the reaction SiHCl3* → SiCl3* + H* on Si-terminated hexagonal MoSi2(10-11) by rev-vdW-DF2 (remark: DFT didn't follow the whole path) => length of the breaking Si-H bond in the transition state 1.54 angstrom, magnitude of the TS imaginary frequency with the slab atoms held fixed 106 cm⁻¹, total net Bader charge of the adsorbed species in the TS geometry -0.12 e, zero-point energy contribution to the forward activation barrier -0.05 eV